Computed values

Calculations on valence-band holes in trigonal CuLaMgP2 [P3m1] with r2SCAN+SOC (remark: The undoped crystal's own electrons and holes change the coefficient by 10 μV/K or more up to 10¹⁸ per cm³ at 600 K and up to 10¹⁹ at 900 K, and the second set's often at heavier doping and lower temperature too. Those values hang on the gap, and on giving electrons and holes the same relaxation time. r2SCAN usually makes a gap too narrow. HSE06 gives these bands a gap of 1.03 eV) yield a Seebeck coefficient (1e+18 cm⁻³ doping, 600 K) of 576 uV/K, a Seebeck coefficient (1e+19 cm⁻³ doping, 600 K) of 399 uV/K, a Seebeck coefficient (1e+20 cm⁻³ doping, 600 K) of 213 uV/K and a Seebeck coefficient (1e+21 cm⁻³ doping, 600 K) of 87 uV/K.
With r2SCAN+SOC, we obtain for n-type carriers in orthorhombic Cu2Se2SiTe2Zn [Fmm2] (remark: The undoped crystal's own electrons and holes change the coefficient by 10 μV/K or more up to 10¹⁸ per cm³ at 600 K and up to 10¹⁹ at 900 K, and the second set's often at heavier doping and lower temperature too. Those values hang on the gap, and on giving electrons and holes the same relaxation time. r2SCAN usually makes a gap too narrow. HSE06 gives these bands a gap of 0.85 eV) a Seebeck coefficient (1e+18 cm⁻³ doping, 600 K) of -203 uV/K, a Seebeck coefficient (1e+19 cm⁻³ doping, 600 K) of -233 uV/K and a Seebeck coefficient (1e+20 cm⁻³ doping, 600 K) of -100 uV/K.
Calculations on n-type carriers in monoclinic As2O8Zn3 [P21/c] with r2SCAN+SOC yield a Seebeck coefficient (1e+18 cm⁻³ doping, 600 K) of -451 uV/K, a Seebeck coefficient (1e+19 cm⁻³ doping, 600 K) of -258 uV/K and a Seebeck coefficient (1e+20 cm⁻³ doping, 600 K) of -96 uV/K.
With r2SCAN+SOC, we obtain for n-type carriers in monoclinic SSiTe [P21/c] a Seebeck coefficient (1e+18 cm⁻³ doping, 600 K) of -665 uV/K, a Seebeck coefficient (1e+19 cm⁻³ doping, 600 K) of -467 uV/K, a Seebeck coefficient (1e+20 cm⁻³ doping, 600 K) of -270 uV/K and a Seebeck coefficient (1e+21 cm⁻³ doping, 600 K) of -93 uV/K.
Calculations on holes in Ba5Cd2Sb4O2 [C2/m] with r2SCAN+SOC (remark: The undoped crystal's own electrons and holes change the coefficient by 10 μV/K or more up to 10¹⁸ per cm³ at 300 K, up to 10²⁰ at 600 K and up to 10²⁰ at 900 K, and the second set's often at heavier doping and lower temperature too. Those values, of which some even have their sign reversed, hang on the gap, and on giving electrons and holes the same relaxation time. r2SCAN usually makes a gap too narrow. HSE06 gives these bands a gap of 0.37 eV) yield a Seebeck coefficient (1e+18 cm⁻³ doping, 600 K) of -65 uV/K, a Seebeck coefficient (1e+19 cm⁻³ doping, 600 K) of 31 uV/K, a Seebeck coefficient (1e+20 cm⁻³ doping, 600 K) of 143 uV/K and a Seebeck coefficient (1e+21 cm⁻³ doping, 600 K) of 53 uV/K.
Calculations on holes in ScSbS3 [P21/m] with HSE06+SOC yield a Seebeck coefficient (1e+18 cm⁻³ doping, 600 K) of 528 uV/K, a Seebeck coefficient (1e+19 cm⁻³ doping, 600 K) of 331 uV/K, a Seebeck coefficient (1e+20 cm⁻³ doping, 600 K) of 150 uV/K and a Seebeck coefficient (1e+21 cm⁻³ doping, 600 K) of 37 uV/K.
Calculations on holes in Sr3Ca2Si2N6 [C2/c] with HSE06+SOC yield a Seebeck coefficient (1e+18 cm⁻³ doping, 600 K) of 654 uV/K, a Seebeck coefficient (1e+19 cm⁻³ doping, 600 K) of 456 uV/K, a Seebeck coefficient (1e+20 cm⁻³ doping, 600 K) of 263 uV/K and a Seebeck coefficient (1e+21 cm⁻³ doping, 600 K) of 102 uV/K.
Calculations on valence-band holes in orthorhombic AsMgSbSr2 [Cmc21] with HSE06+SOC yield a Seebeck coefficient (1e+18 cm⁻³ doping, 600 K) of 571 uV/K, a Seebeck coefficient (1e+19 cm⁻³ doping, 600 K) of 375 uV/K, a Seebeck coefficient (1e+20 cm⁻³ doping, 600 K) of 194 uV/K and a Seebeck coefficient (1e+21 cm⁻³ doping, 600 K) of 61 uV/K.
Calculations on valence-band holes in monoclinic BGa3N4 [Cm] with HSE06+SOC yield a Seebeck coefficient (1e+18 cm⁻³ doping, 600 K) of 596 uV/K, a Seebeck coefficient (1e+19 cm⁻³ doping, 600 K) of 399 uV/K, a Seebeck coefficient (1e+20 cm⁻³ doping, 600 K) of 214 uV/K and a Seebeck coefficient (1e+21 cm⁻³ doping, 600 K) of 106 uV/K.
Calculations on n-type carriers in hexagonal AsBaLi [P-6m2] with r2SCAN+SOC (remark: The undoped crystal's own electrons and holes change the coefficient by 10 μV/K or more up to 10¹⁸ per cm³ at 900 K, and the second set's often at heavier doping and lower temperature too. Those values hang on the gap, and on giving electrons and holes the same relaxation time. r2SCAN usually makes a gap too narrow. HSE06 gives these bands a gap of 1.20 eV) yield a Seebeck coefficient (1e+18 cm⁻³ doping, 600 K) of -474 uV/K, a Seebeck coefficient (1e+19 cm⁻³ doping, 600 K) of -287 uV/K, a Seebeck coefficient (1e+20 cm⁻³ doping, 600 K) of -169 uV/K and a Seebeck coefficient (1e+21 cm⁻³ doping, 600 K) of -146 uV/K.
With HSE06+SOC, we obtain for holes in KZnAs [P63/mmc] a Seebeck coefficient (1e+18 cm⁻³ doping, 600 K) of 514 uV/K, a Seebeck coefficient (1e+19 cm⁻³ doping, 600 K) of 322 uV/K, a Seebeck coefficient (1e+20 cm⁻³ doping, 600 K) of 170 uV/K and a Seebeck coefficient (1e+21 cm⁻³ doping, 600 K) of 75 uV/K.
Calculations on holes in SrCuScTe2S [Cmcm] with HSE06+SOC yield a Seebeck coefficient (1e+18 cm⁻³ doping, 600 K) of 519 uV/K, a Seebeck coefficient (1e+19 cm⁻³ doping, 600 K) of 326 uV/K, a Seebeck coefficient (1e+20 cm⁻³ doping, 600 K) of 167 uV/K and a Seebeck coefficient (1e+21 cm⁻³ doping, 600 K) of 49 uV/K.